[DFT (LDA)] monoclinic Al₂Ga₂N₂AsP (space group P2): energy relative to the composition-weighted average of GaAlNAs and GaAlNP in their P2221 forms = 5.124 meV/atom